- OsSi (space group Pm-3m), unsupported Ø 0.47 nm nanowire with [100] axial orientation, made, 4 atoms per repeat, as Os2Si2, 300 K, current along the wire: r²SCAN (remark: not checked against measurements; magnetic here, unlike the bulk, perhaps spuriously; another spin state competes) G_ball 3.21 G₀, ballistic conductance per unit cross-sectional area 1.44 ×10¹⁵ S/m², ballistic conductance per area normalized to the bulk value 3.32, conductivity normalised by its bulk value at the same constant τ 1.87, majority-spin fraction of the ballistic conductance 53 %
- (101) surface of α-cristobalite SiO2 with 4.9 Q³ silanols/nm², band of the O-H stretch of weakly hydrogen-bonded OH bonded to Si (mixed with the O-H stretch of hydrogen-bonded OH bonded to Hf; one mode per cell) at the reacting site after the step O-HfBr3* + H2O → O-HfBr2(OH)* + HBr (earlier: HfBr4 binds at O-H and loses Br as HBr), 1.6 nm² cell: rev-vdW-DF2 (remark: not checked against measurements; the product may have lower forms) integrated IR absorption intensity per cell, polarised along the surface normal 110 km/mol
- NNb (space group P-6m2), vacancy-assisted Cd migration, on N's site, paired with a vacancy of N: PBEsol on r²SCAN geometries (remark: the same calculation in r2SCAN missed its lab check; an upper bound; a structure wasn't relaxed in its final electronic state) activation energy for diffusion with a frozen-in vacancy concentration 2.01 eV
- reaction intermediate of Si–C bond cleavage by OH⁻ ions in water for Si(OH)3-CH3, a molecular cluster representing low-k SiCOH, 1 further explicit water, etchant at 1 mol/L, associative path; at this point: adduct: B3LYP-D4/C-PCM d(Si–C) for the bond to the leaving group 1.889 angstrom
- monoclinic HfO2, Sc-C pair (Sc(Hf)–C(O)), charge +2, spin 1/2, on the O site with 3 Hf at a mean 2.08 Å, about C1 symmetry, nucleus: Sc with 6 O at 2.04 to 2.24 Å and 1 C at 2.65 Å, part of the defect, 2.65 Å from the atom with the most spin: HSE06 (remark: transition-metal guests' couplings missed their lab check) Fermi contact hyperfine coupling of ⁴⁵Sc -3.58 MHz, b(⁴⁵Sc) (where A∥ = a + 2b) -0.65 MHz
- amorphous indium-zinc oxide (1:2 In:Zn), Zn atom (bonded to 4 O at 1.95 to 2.06 Å), defect-free, quenched sample 7: r²SCAN with semicore states (remark: such values missed their lab check; a learned potential made the glass) C_Q(⁶⁷Zn) 18.7 MHz
- fluorinated ZnO(10-10) (wurtzite) with F at 11.9 per nm², surface Zn atom (bonded to 2 O and F, and to F of the adsorbate; 2.7 Å below the adsorbate-free surface's top heavy atom) beside reacted F2 (split into 2 × F (on Zn)), coverage 0.75 per nm²: HSE06 ΔSCF on r²SCAN+rVV10 geometries (remark: its lab check passed, but had no case like this; the surface is metastable, as it has a lower form; its calibration, in a metal, may not carry over; other products may be lower) Zn 2p3/2 core ionization energy (relative to the vacuum level of the surface with no adsorbate, calibrated using one experimental peak) 1029.07 eV
- reaction Pt(CH3)2(CO)2* → Pt(CH2)(CH3)(CO)2* + H* on Si-terminated PtSi(011) (axes b < a < c) precovered with 3.8 CH3 per nm², 1.58 nm² cell: r²SCAN+rVV10//rev-vdW-DF2 (remark: the same calculation in rev-vdW-DF2 missed its lab check on clean surfaces' barriers) forward activation barrier from the adsorbed reactant 1.35 eV, transition-state energy referenced to the vapor-phase reactant -0.19 eV, TS energy shift, covered minus clean surface, gas-referenced 0.85 eV